Simulation summary

PBEsol run on BaMn2Sb2 (I4/mmm), (101) surface, 4.2 Å film (remark: not the ground state) finished: net spin moment = 1.45 μ_B/atom
rev-vdW-DF2 run on AgP2VSe6 (C2), free-standing 2D crystal, layer count 1 finished: net spin moment = 0.20 μ_B/atom
AM05 run on rutile VO2 (P42/mnm) finished: net spin moment = 0.33 μ_B/atom
WC run on diiron arsenide (Fe2As) (P4/nmm), (100) surface, 3.6 Å thick layer finished: net spin moment = 1.51 μ_B/atom
PBE run on Mn3Ge (Pm-3m) finished: net spin moment = 1.31 μ_B/atom; vs observed: Mn3Ge (D0_22, I4/mmm): saturation moment per atom = 0.23 μB (298 K, composition Mn3.4Ge)
optB86b-vdW run on CrB, (001) film, about 9 Å thick finished: net spin moment = 0.19 μ_B/atom
vdW-DF2 run on ordered MnS0.5Se0.5 (P3m1), (11-20) surface, 8.0 Å thick layer (remark: not the ground state) finished: net spin moment = 2.47 μ_B/atom
LDA run on Mn2ZnAl (P4/mmm) finished: net spin moment = 1.32 μ_B/atom